Simulation summary

Crystal, Space group, Case, Method, Result
Ca2AuO2Br, R-3m, "neutral gold vacancy (V_Au), 24 atoms per supercell", r2SCAN, average outward displacement of the defect's nearest neighbors 0.072 Å; largest displacement of a host atom 0.072 Å
HfCo2NiSi5, P3m1, "gallium-on-silicon substitution (Ga_Si) (site 5 of 5), 1 out of 20", r2SCAN, length of lattice vector a 3.867 Å; lattice constant c 9.660 Å; average nearest-neighbor distance at the 4-coordinate dopant site 2.409 Å; per-atom volume change ΔV/V0 0.532 %
Ga2SSe2, Cm, "(010) facet, thickness t = 5.6 Å", optPBE-vdW, calculated E_gap 1.74 eV
Sc4RuAg3, P4/mmm, "neutral scandium vacancy (V_Sc) (13-fold site), 32 atoms per supercell", r²SCAN+SOC, mean density of states in a window of roughly ±0.4 eV centred on EF 0.757 states/eV per atom
Li2HgBr4, P-42m, "neutral lithium vacancy (V_Li), 28 atoms per supercell", LAK, calculated widest DOS gap near the Fermi level EF 2.558 eV; calculated energy gap between occupied and unoccupied states 0.000 eV
Ti2ZnGa3, P2/m, -, HSE12s, calculated E_gap 0.00 eV
Ti2Mo6Al, C2/m, -, LDA, mean density of states in a window of roughly ±0.2 eV centred on EF 0.836 states/eV per atom
gamma-gallium selenide, -, "zinc-on-selenium substitution (Zn_Se) (site 2 of 2), 1 out of 14", PBEsol+D3, total magnetization of the cell 1.989 Bohr magnetons; highest spin magnetic moment among all atomic sites 0.223 Bohr magnetons